formula, symmetry, system, theory, remark, result
La3Rh9B2Sb, P-3m1, -, AM05, -, density of states within about 0.4 eV of the Fermi level 0.710 states/eV per atom
TaNb2WS8, R3m, "Br_S center (site 5 of 8), 1 in 24", DFT-r2SCAN, -, density of states within about 0.4 eV of the Fermi level 0.489 states/eV per atom
CaFe2SiP, I4mm, "neutral Si-on-Fe antisite, 25-atom cell", DFT-r2SCAN, -, density of states within about 0.4 eV of the Fermi level 0.653 states/eV per atom
LaRhAl4Si2, P4/mmm, "Sn_Al center, 1 in 16", HSEsol, -, density of states within about 0.4 eV of the Fermi level 0.236 states/eV per atom
Zr5In3, P6_3/mcm, -, DFT-r2SCAN, -, density of states within about 0.4 eV of the Fermi level 0.968 states/eV per atom
Ca2Ag4Al5, Fmmm, -, DFT-HSE06, -, density of states within about 0.4 eV of the Fermi level 0.267 states/eV per atom
ordered ScAs0.25Sb0.75, Cmmm, "V_Sc[0] center (next to 2 As and 4 Sb), 32-atom cell", DFT-r2SCAN, -, density of states within about 0.4 eV of the Fermi level 0.264 states/eV per atom
PdAl, P2_13, "Fe_Al center, 1 in 16", DFT-HSE06, -, density of states within about 0.4 eV of the Fermi level 0.236 states/eV per atom; spin polarisation near the Fermi level 8.30 %; net spin moment of the cell 4.117 μB; largest spin moment on one atom 3.743 μB
BaIrPtO6, P312, -, optB86b-vdW, -, density of states within about 0.4 eV of the Fermi level 0.507 states/eV per atom; spin polarisation near the Fermi level -4.62 %; largest spin moment on one atom 1.143 μB
inverse Heusler Fe2CoGe, -, "Ti_Ge center, 1 in 8", DFT-PBEsol, -, density of states within about 0.4 eV of the Fermi level 0.633 states/eV per atom; spin polarisation near the Fermi level 0.08 %; largest spin moment on one atom 2.753 μB
Rb2LiVF6, Fm-3m, "Ti_V center, 1 in 4", DFT-r2SCAN, "doubtful: the average over energy may be far from the value at the Fermi level itself, and can even change the other way", density of states within about 0.4 eV of the Fermi level 0.320 states/eV per atom
LaAuZn2Ge, I4mm, -, DFT-PBEsol, -, density of states within about 0.4 eV of the Fermi level 0.389 states/eV per atom
V3BC, Cmcm, -, DFT-PBEsol, -, density of states within about 0.4 eV of the Fermi level 0.447 states/eV per atom; shear modulus (Hill average) 170.6 GPa; Young's modulus (Hill average) 423.7 GPa; highest zone-centre vibration of the computed cell 810.8 cm⁻¹; energy of mixing from V3C2 and V3B2 in the Cmcm structure -148.3 meV/atom; Poisson's ratio (Hill average) 0.242
InAlSe2, I4/mcm, "P substituting for Se, 1 in 16", TM, -, density of states within about 0.4 eV of the Fermi level 0.208 states/eV per atom
CaLaPt4In2, P-6m2, "Ag_Pt center (next to 3 Ca, 3 In, 1 La and 4 Pt), 1 in 16", DFT-PBEsol, -, density of states within about 0.4 eV of the Fermi level 0.454 states/eV per atom
AgAl5, P3m1, "V_Al[0] center (site 2 of 10), 48-atom cell", DFT-HSE06, -, density of states within about 0.4 eV of the Fermi level 0.322 states/eV per atom
Ti2GaC MAX phase, -, "Sc_Ti center, 1 in 16", DFT-PBEsol, -, density of states within about 0.4 eV of the Fermi level 0.405 states/eV per atom
Y8BTe4Se3, R-3m, "S_Te center (site 1 of 2), 1 in 8", r2SCAN+SOC, -, density of states within about 0.4 eV of the Fermi level 0.344 states/eV per atom
Hf5Zr2C3N4, Cm, -, DFT-HSE06, -, density of states within about 0.4 eV of the Fermi level 0.197 states/eV per atom
YSc2Pt9, P4/mmm, "Ta substituting for Sc, 1 in 4", DFT-r2SCAN, -, density of states within about 0.4 eV of the Fermi level 0.518 states/eV per atom
Mg5ZrTa3, Imm2, -, SG4, -, density of states within about 0.4 eV of the Fermi level 0.593 states/eV per atom; energy of mixing from Mg5Zr4 and Mg5Ta4 in the I4/mmm structure 4.023 meV/atom
Hf4Ru7Si6, Im-3m, "V_Ru[0] center (6-fold site), 34-atom cell", optB86b-vdW, -, density of states within about 0.4 eV of the Fermi level 0.706 states/eV per atom
ScAg2Sb, P4/mmm, "Ta_Sc center, 1 in 8", DFT-PBEsol, -, density of states within about 0.4 eV of the Fermi level 0.354 states/eV per atom
InGa4P2N2Sb, Imm2, -, DFT-r2SCAN, -, density of states within about 0.4 eV of the Fermi level 0.155 states/eV per atom